[ωB97M-V/SMD//B3LYP-D4] aqueous Hf-O scission with HF2⁻ as the etching species (Hf(OH)3-OHf(OH)3 cluster for HfO2), 1 further explicit water, etchant at 1 mol/L, a path on which the metal first binds the new group (remark: this method missed its lab check; in ωB97M-V/SMD it lies below a neighboring minimum, so is no barrier from that side; includes the metal's uptake of water; the metal may hold too few waters; with so few waters the separated reactants lie too high, so the etchant seems too reactive; forms with a further bridge, which can be much lower, were left out): ΔG of TS1 for Hf-F bond formation at 25 °C with respect to the separate reactants = -10.2 kJ/mol
[r2SCAN+rVV10 on rescaled rev-vdW-DF2 geometries] Ag_Si defect in the topmost plane of the Si-terminated (10-12) surface of NbSi2 (remark: the same calculation in rev-vdW-DF2 missed its lab check on pure metals): E_sub (Ag replacing Si, solid Ag and Si as references) = 1.67 eV, segregation energy E_seg with respect to the same type of site at a depth of 4.1 Å (negative if this site is favoured) = -0.94 eV
[HSE06-D3(BJ)//r2SCAN+rVV10] CuCl(110) slab, reaction Cu* + Cl* + CH3COOH(g) → Cu vacancy + Cu(CH3COO)(g) + HCl(g) at a top Cu atom (originally bonded to 3 Cl), simulation cell with a 1.60 nm² cross-section parallel to the surface (remark: r2SCAN+rVV10 missed its lab check on which materials etch; the whole slab distorted, so it may not be the real surface): overall energy of reaction per atom etched = 4.09 eV
[r2SCAN-D4//PBE0-D3(BJ)] gaseous Fe(guan)3, guan: N,N'-diisopropyl-2-dimethylamidoguanidinato (remark: a ground state's spin is unsure): energy of the doublet relative to the sextet = 35.2 kJ/mol, energy of the quartet relative to the sextet = 56.9 kJ/mol
[PBE0-D3(BJ)//ωB97X-D3(BJ)] gas-phase dissociative electron attachment e⁻ + Si(tBu)Cl2 → Si(tBu)Cl + Cl⁻ (remark: not checked against measurements): thermochemical threshold at 0 K = 0.09 eV
[transition-state theory on HSE06-D3(BJ)//r2SCAN+rVV10] amorphous SiO2 surface with an OH density of 4.1 nm⁻², HfCl4 adsorbed on a full inhibitor layer of (3-aminopropyl)triethoxysilane (bound by APTES + H* → SiC7H18NO2* + C2H6O; 1.4 per nm²), less one molecule per cell,, 1.45 nm² periodic slab, gas held at 10 Pa (remark: not checked against measurements; one patch of a glass that a learned potential made; the slab has a lower form; with estimated vibrations): log10 θeq of the intact molecule at 250 °C, neglecting reactions = 0.0
[HISS] oxygen vacancy (V_O) in amorphous indium gallium zinc oxide with In:Ga:Zn = 3:2:1, independent structural model 4 with 174 atoms (remark: a learned potential made the glass; not checked against measurements; corrected for the glass's own relaxation; a lower path may be missing): percolation barrier for migration, referenced to the deepest site, charge +2 = 1.77 eV
[r²SCAN] amorphous oxide with a metal composition of In:Ga:Zn = 1:1:4, Zn atom (bonded to 4 O at 1.94 to 2.08 Å), melt-quench model no. 4, without defects (remark: such values missed their lab check; a learned potential made the glass): ⁶⁷Zn C_Q = -13.2 MHz, quadrupolar asymmetry parameter ηQ = 0.69
[ωB97M-V//ωB97X-D3(BJ)] gaseous InF2(thf), name: difluoro(tetrahydrofuran)indium (remark: not checked against measurements): AEA (anion consists of loosely bound fragments) = 2.65 eV
[HISS] beta-Si3N4, P–H defect pair (P_Si–H_i), N↑ − N↓ equivalent to 0 μB at q = +2 and 1 μB at q = +1, higher-lying local minimum at q = +2 (remark: a lower electronic state was found; it has rearranged away from the named sites; one charge is never the lowest (negative U); the pair isn't bound at some charges; the carrier changes its orbital on the way; one vibration describes it poorly; from an extrapolated curve; such barriers missed their lab check, and real ones can be far lower): Eb,n (classical, CC diagram, q = +2 before capture) = 0.00 eV, Marcus barrier for electron capture in charge state +2 = 0.07 eV, Marcus-theory energy barrier to hole capture, initial charge +1 = 0.00 eV
[r²SCAN] amorphous oxide with a metal composition of In:Ga:Zn = 4:2:3, O atom (bonded to 2 In and 1 Ga; 3.63 Å from the defect) at an O vacancy (charge 0; the missing O was bonded to 2 In and 2 Zn; nearest metals In at 1.7 Å, In at 2.2 Å, Zn at 2.2 Å, Zn at 2.6 Å and In at 3.4 Å) (remark: not checked against measurements; a learned potential made the glass; with the core hole its sign may differ): initial-state ΔBE(O 1s) vs. the O mean in the defect-free film = -0.31 eV, change in the atom's initial-state O 1s binding energy on introducing the defect = 0.08 eV
[LDA + Kubo-Greenwood on PBEsol geometries] TiN (Fm-3m, cubic), random distribution of nitrogen vacancies, concentration 24% on the nitrogen sublattice, 12.0 per 100 sites overall, frozen ions, orientationally averaged (remark: not checked against measurements): residual resistivity ρ0 = 140 micro-ohm cm, specific residual resistivity of the defects ρ0/c = 12 μΩ cm per % of sites
[RPBE] single molybdenum adatom on Co(0001) whose surface layer is a quarter Cu (remark: not checked against measurements; functionals disagree on its spin; the added element's arrangement is assumed): surface migration energy by the hopping mechanism, easiest direction = 0.973 eV, Ea for exchange with a surface atom = 1.524 eV
[r2SCAN-D4//ωB97X-D3(BJ)] the gas-phase dissociative electron attachment e⁻ + Sn(iPr)(NMe2)3 → Sn(iPr)(NMe2)2 + NMe2⁻ (remark: not checked against measurements): thermochemical threshold at 0 K = 1.66 eV
[DD-PBE0 on HSE06 geometries] InGaZnO4 (P2/m, monoclinic), Si–vacancy defect pair (Si_Ga–V_Ga), Ga and Zn ordered in rows, charge -1, spin 1/2, about C1 symmetry, nucleus: Si with 4 O at 1.60 to 1.68 Å, part of the defect, 5.35 Å from the atom with the most spin (remark: this charge is never the stable one): integrated spin magnetization in the atom's Voronoi volume = 0.000 electrons
[r2SCAN with a full core hole] amorphous oxide with a metal composition of In:Ga:Zn = 3:1:1, O atom (neighbours Ga at 1.82 Å (which has 5 O), Zn at 1.93 Å (4 O), In at 2.11 Å (5 O); 2.78 Å from the defect) at an O vacancy (charge +2; the missing O was bonded to 2 In and 1 Zn; nearest metals In at 2.6 Å, In at 2.6 Å, Zn at 2.9 Å, Ga at 3.1 Å and In at 3.5 Å), broadened by 1 eV, energy scale aligned to the experimental peak of ZnO (remark: not checked against measurements; a learned potential made the glass; includes a lasting rearrangement of the glass): O K-edge absorption intensity at the top of peak 1 of 3 (as a cross section) = 0.80 Mb, maximum cross-section σ_max of O K-edge absorption peak 2 of 3 = 0.96 Mb, O K-edge XANES intensity at the top of peak 3 of 3 (as a cross section) = 0.52 Mb
[r2SCAN with HSE06 band edges + a hydrogenic model with r2SCAN's band mass] hexagonal InN, O substituting for N, μ_O = -3.1 eV and μ_N = -0.2 eV, referenced to the elements (remark: an unsure finite-size correction; not checked against measurements): defect formation energy at the valence band maximum (q = 0) = -0.67 eV
[harmonic transition-state theory on rev-vdW-DF2] elementary step AlH2(acac)* → AlH2* + acac* over the Ir(111) slab, acac: acetylacetonate (remark: this method missed its lab check on barriers; a bond is so stretched that an adsorbate may be little more than its pieces; the path may rise further; the barrier may be far too high, as the path may not begin at the reactant's lowest pose; only an estimate, as no saddle converged): log10 of the forward rate coefficient in s⁻¹ at 200 °C = -25.7, log10 of the forward rate coefficient in s⁻¹ at 300 °C = -19.3, log10 of the forward rate coefficient in s⁻¹ at 400 °C = -14.7, log10(k_rev/s⁻¹) at 300 °C, per site at unit coverages = -5.6
[r²SCAN] non-crystalline In2O3, In atom (bonded to 6 O at 2.09 to 2.60 Å), melt-quench model no. 4, without defects (remark: such values missed their lab check, which had only other elements; a learned potential made the glass): ¹¹⁵In nuclear quadrupole coupling constant (C_Q) = 164 MHz, quadrupolar asymmetry parameter ηQ = 0.84
[r²SCAN] Al3Zr (Pm-3m, cubic), O interstitial: relaxation volume in a 216-site supercell = 11.4 Å³, d_min(defect–Al) = 1.82 Å, Bader net charge of the oxygen atom forming the defect = -1.87 e
[r2SCAN + defect scattering theory] Mo5Si3 (I4/mcm), Si on Mo's site, the 4b Mo site (remark: not checked against measurements): Δρ0,avg/c in the dilute limit = 25.6 μΩ cm per at.%, dρ_0,a/dc (c → 0) = 22.6 μΩ cm per at.%, c-axis residual resistivity per atomic percent in the dilute limit = 31.5 μΩ cm per at.%
[LDA] brookite TiO2 with 4 Ce for Ti in 8 formula units, one quasi-random cell, stress-free (remark: the same calculation in r2SCAN+rVV10 missed its lab check; the rutile cell is partly reconstructed; the brookite cell is partly reconstructed; these methods wrongly put other TiO2 phases below rutile; the brookite cell's phonons weren't tested): relative phase energy E − E(rutile) = -100.0 meV per formula unit
[rev-vdW-DF2] surface reaction MoO(OH)_ads + H_ads → MoO_ads + H2O_ads on Si-terminated tetragonal MoSi2(112) (remark: this method puts whole depositions too far uphill): reaction energy for separately adsorbed reactants and products = 1.13 eV
[a mean-field microkinetic model on r2SCAN+rVV10//rev-vdW-DF2 (worse than guessing on published processes)] thermal atomic layer deposition of molybdenum on the Mo(321) surface using CpMo(CO)2NO followed by O2 and then H2, doses: 10 Pa for 2 s then 100 Pa for 10 s then 100 Pa for 10 s, with 5 s purges (remark: this model missed its lab check; every site acts as a step edge in the model; the model has no sink for the precursor's carbon, so any that stays limits growth; no sign that the precursor is stable; saturation is unsure, as dense layers rebuild the surface): upper temperature limit of the ALD window (scanned from 50 to 400 °C) = 400 °C
[ωB97M-V//ωB97X-D3(BJ)] the gas-phase dissociation GeCl3(NEtMe) → GeCl2(NEtMe) + Cl (remark: not checked against measurements): bond dissociation energy at 0 K = 3.79 eV
[r2SCAN+rVV10] parallel bilayer of WS2 with its upper layer shifted 1/6 of the cell's long diagonal from AbA AbA stacking, sites lettered from the bottom, anions in capitals, AbA BcB is at 1/3 (remark: not checked against measurements): ΔE relative to AbA BcB stacking = 41.28 meV per unit cell, spacing of the atomic planes bounding the van der Waals gap = 3.474 Å, electrostatic potential of the top vacuum region relative to the bottom one = -8.7 mV
[transition-state theory on rev-vdW-DF2//r2SCAN+rVV10] bare W(110), reaction [O]* + Mo(CO)6 → [O]Mo(CO)5* + CO at a full inhibitor layer of CF3COOH (bound by CF3COOH → C2OF3* + O* + ½ H2; 3.4 per nm²), 1.48 nm² cell, gas at 10 Pa (remark: not checked against measurements; no saddle was found; the products lie above the transition state; with estimated vibrations): log10 of the fraction of impinging molecules that react at 250 °C = -13.8
[HSE06-D3(BJ)//r2SCAN+rVV10] hydroxylated α-Al2O3(1-102), with 4.1 terminal OH and 4.1 bridging OH per nm², reaction O-H* + SiMe3(NMe2) → O-SiMe3* + HNMe2 (first ligand exchange), 1.22 nm² cell (remark: not checked against measurements): ΔE_rxn from the separated reactants to the separated products, at the most favourable site found = -1.19 eV
[HSE] N dangling bond (backed by two Si) near the interface of Si3N4 on Si(001), 0.4 Å from interface 1 on the amorphous Si3N4 side (remark: one site in one model; the defect moves or rebonds away from this site; this method missed its lab check): thermodynamic transition level ε(+1/0) relative to the Si valence band maximum = 0.29 eV, thermodynamic transition level ε(0/-1) relative to the Si valence band maximum = 0.58 eV
[optB88-vdW//rev-vdW-DF2] reaction Ru(CH2CHCH2)2(cod)(g) + 3/2 (CH3)3CNH2(g) → Ru(s) + 37/6 CH3CHCH2(g) + 3/2 HCN(g), cod: 1,5-cyclooctadiene (remark: this method missed its lab check, putting depositions too far uphill): electronic energy change of the reaction, ΔE = 3.52 eV, reaction free energy ΔG(T = 200 °C, pi = 1 bar for each gas) = -1.94 eV, reaction free energy ΔG(T = 300 °C, pi = 1 bar for each gas) = -2.97 eV, reaction free energy ΔG(T = 400 °C, pi = 1 bar for each gas) = -3.99 eV
[harmonic transition-state theory on rev-vdW-DF2] reaction C2* → 2 C* on Si-terminated TiSi(210) (axes b < c < a) (remark: this method missed its lab check on barriers; the surface itself rearranges; only an estimate, as no saddle converged): log10 of the forward rate coefficient in s⁻¹ at 200 °C = -2.5, log10 of the forward rate coefficient in s⁻¹ at 300 °C = 0.3, log10 of the forward rate coefficient in s⁻¹ at 400 °C = 2.2, log10(k_rev/s⁻¹) at 300 °C, per site at unit coverages = 7.3
[ωB97X-D3(BJ)] gaseous SiCl2(OMe2)⁺, doublet, cation of: dichloro(dimethyl ether)silicon: Si partial atomic charge (Hirshfeld) = 0.45 e, per-atom Cl Hirshfeld charge = 0.02 e, Hirshfeld charge on the dimethyl ether ligand = 0.53 e, Hirshfeld ρs(Si) = 0.68, Hirshfeld spin on each Cl = 0.12, Hirshfeld spin population on the dimethyl ether ligand = 0.09